| Crystal | System | Functional | Remark | Arrhenius activation energy of molecular desorption (250 °C) [eV] | Log10 of the rate constant of molecular desorption in s⁻¹ (150 °C) | Log10 of the rate constant of molecular desorption in s⁻¹ (250 °C) | Log10 of the rate constant of molecular desorption in s⁻¹ (350 °C) | Log10 of the rate constant of molecular desorption in s⁻¹ (450 °C) |
|---|---|---|---|---|---|---|---|---|
| amorphous HfO2 with 6.7 OH per nm² | dicarbonyl(cyclopentadienyl)cobalt adsorbed, 1.19 nm² cell | transition-state theory on ωB97M-V//r2SCAN+rVV10 | not checked against measurements; one patch of a glass that a learned potential made | 0.90 | 7.2 | 9.2 | 10.6 | 11.6 |